With HSE06, we obtain for mercury incorporated on the gold sublattice (4-fold site) in Au₃Ba₂PdZn₄ (space group P4̄m2) (substituted fraction x = 1/12) an average DOS within approximately ±0.4 eV of the Fermi level of 0.410 states/eV per atom.